DFT results

Crystal & Symmetry & Functional & Result \\
\hline
AgZnCo2F8 & Cmmm & r2SCAN+U shifted to the HSE06 gap & calculated onset above band gap 0.04 eV; onset of direct absorption at 10 per μm 1.37 eV; efficiency of an ideal solar cell 0.5 μm thick by direct absorption 31.4 % \\
Al$_{2}$IrCo$_{2}$FeHf$_{2}$ & P$\bar{4}$m2 & DFT (r2SCAN) & bulk modulus 172 GPa \\
ScNiRuSn & F-43m & DFT (r2SCAN) & interband ε2 (0.5 eV) 33; interband ε2 (0.75 eV) 30; interband ε2 (1 eV) 18; interband ε2 (1.25 eV) 19; interband ε2 (1.5 eV) 19; interband ε2 (2 eV) 18 \\
BaPdAg & P-6m2 & DFT (r2SCAN) & states at the Fermi level 0.34 per eV per atom \\